We ran HSE06 on r2SCAN geometries on an O atom (bonded to 2 In and 1 Ga; 3.07 Å from the defect) at interstitial H (charge +1; as a hydroxyl; nearest metals Ga at 2.2 Å, Ga at 2.4 Å, Ga at 2.7 Å, Ga at 2.7 Å and Ga at 2.8 Å) in a-In-Ga-O (cation ratio In:Ga = 1:2) (remark: such values missed their lab check; a learned potential made the glass; includes a lasting rearrangement of the glass) and found that its quadrupole coupling C_Q of ¹⁷O is 5.58 MHz. When the recoil ejection of AlF from the surface of reconstructed amorphous Al₂O₃ with OH, then OH replaced by F at 3.6 per nm² (collective outward surface-normal recoil of 28.56 eV on AlF with its co-shared ligands, 4 Al-O and 1 F-Al substrate bonds, Al 2.39 Å below the highest atom, 1.11 nm² cell, 0 K, one trajectory) is calculated with r2SCAN molecular dynamics (remark: a learned potential made the glass), the rise of the AlF (at 42.89 fs) is 3.57 Å, the rise of the AlF (at 51.81 fs) is 4.02 Å, the rise of the AlF (at 63.55 fs) is 4.55 Å, the rise of the AlF (at 74.8 fs) is 5.00 Å and the rise of the AlF (at 87.94 fs) is 5.53 Å.